DFT results

Calculations on Hf2Pd2GaSb (I-42d) with r2SCAN meta-GGA yield a mean phonon frequency (Hf) of 122 cm-1, a mean phonon frequency (Pd) of 158 cm-1, a mean phonon frequency (Ga) of 159 cm-1 and a mean phonon frequency (Sb) of 148 cm-1. Calculations on AgCuPO₄ (#82) with r2SCAN meta-GGA yield a mean phonon frequency (Ag) of 92 cm-1, a mean phonon frequency (Cu) of 182 cm-1, a mean phonon frequency (P) of 610 cm-1 and a mean phonon frequency (O) of 491 cm-1. With r2SCAN meta-GGA, we obtain for SrBi2O4 (I41) a mean phonon frequency (Sr) of 112 cm-1, a mean phonon frequency (Bi) of 110 cm-1 and a mean phonon frequency (O) of 339 cm-1. With r2SCAN meta-GGA, we obtain for barium lanthanum ruthenium oxide (Ba₂LaRuO₆) (#148) a mean phonon frequency (Ba) of 88 cm-1, a mean phonon frequency (La) of 150 cm-1, a mean phonon frequency (Ru) of 262 cm-1 and a mean phonon frequency (O) of 352 cm-1. With r2SCAN meta-GGA, we obtain for gallium titanium oxide (Ga₂Ti₇O₆) (#12) a mean phonon frequency (Ga) of 183 cm-1, a mean phonon frequency (Ti) of 261 cm-1 and a mean phonon frequency (O) of 447 cm-1. With r2SCAN meta-GGA, we obtain for Li₃Ga(BO₃)₂ (#2) a mean phonon frequency (Li) of 428 cm-1, a mean phonon frequency (Ga) of 248 cm-1, a mean phonon frequency (B) of 896 cm-1 and a mean phonon frequency (O) of 508 cm-1. Calculations on potassium zirconium iridium oxide (K₃ZrIr₂O₉) (#194) with r2SCAN meta-GGA yield a mean phonon frequency of 311 cm-1, a Debye temperature of the mean phonon frequency of 597 K, a widest phonon gap of 185 cm-1, a zero point energy of 57.9 meV/atom and an isochoric specific heat at 298 K of 0.410 J/(g K). With r2SCAN meta-GGA, we obtain for iron thiogallate (#121) a mean phonon frequency (Fe) of 182 cm-1, a mean phonon frequency (Ga) of 180 cm-1 and a mean phonon frequency (S) of 264 cm-1.